Ta₃W₅ (#119)
functional: DFT (LDA)
electronic DOS in a window of about ±0.2 eV centered on the Fermi energy: 0.428 states/eV per atom

CuZnAlSe₃ (#8)
functional: DFT (LDA)
average volume per atom: 21.0 Å^3/atom

B₅PAs₃Sb (#160)
functional: DFT-r2SCAN
average volume per atom: 14.1 Å^3/atom

RbMgSbI₆ (#149), at p = 6 GPa
functional: DFT-PBEsol
average volume per atom: 34.3 Å^3/atom

Cs2K2ZnP2 (R-3m)
functional: DD-r2SCANH
calculated minimum direct energy gap: 2.504 eV

B4PAsSb2 (Pmm2), at 4 GPa
functional: DFT-PBEsol
average volume per atom: 14.6 Å^3/atom

LaTaAs (#129), lattice fixed to that of LaZrAs
functional: DFT-PBEsol
electronic DOS in a window of about ±0.2 eV centered on the Fermi energy: 1.062 states/eV per atom
intraband plasma frequency ωp (isotropic average): 3.490 eV
ħω_p,ab: 3.800 eV
Drude plasma energy ħω_p along the c axis: 2.767 eV
orientationally averaged ρλ figure of merit: 13.31 10⁻¹⁶ Ω m²
bulk resistivity × MFP, basal plane: 11.16 10⁻¹⁶ Ω m²

Rb₂K₂BeP₂ (#160)
functional: DFT-r2SCAN
mean high-frequency relative permittivity: 4.020
directionally averaged long-wavelength refractive index: 2.005

Rb₂AcBiS₄ (#10), at p = 4 GPa
functional: r2SCAN+SOC
calculated electronic band gap: 1.87 eV

PtNi₅ (#123)
functional: EAM (force field)
remark: without LO-TO splitting
highest phonon wavenumber at q = 0 (without LO–TO splitting): 306 cm^-1

Sc₂GaAlN₄ (#123), +2.4% isotropic strain within the (001) plane
functional: r2SCAN50
calculated minimum direct energy gap: 4.723 eV

Ca₄H₆BrCl (#12), +1.5% isotropic strain within the (010) plane
functional: r2SCAN+D3(BJ)
remark: without LO-TO splitting
highest phonon wavenumber at q = 0 (without LO–TO splitting): 1164 cm^-1